Simulation summary

1. OH-terminated α-cristobalite SiO₂(101) with 4.9 single Si-OH groups per nm², band of the bend of OH bonded to Si (the 2nd highest in wavenumber of 3 such; 2 modes per cell) at the reacting site after the step Si-O-H* + HfCl4 → Si-O-HfCl3* + HCl (earlier: SiCl4 binds at O-H and loses Cl as HCl, then H2O replaces the grafted group's Cl with OH, releasing HCl (three times)), 1.6 nm² cell: r2SCAN+rVV10 (remark: not checked against measurements; the product may have lower forms) infrared intensity (per cell, field normal to the surface) 45 km/mol
2. prereaction complex for gas-phase formation of RuH(OH)Cl₄ from RuCl₄ and H₂O by oxidative addition (OA), singlet: ωB97M-V//ωB97X-D3(BJ) (remark: not checked against measurements; a ground state's spin is unsure) enthalpy at 298 K relative to the separated reactants -57.7 kJ/mol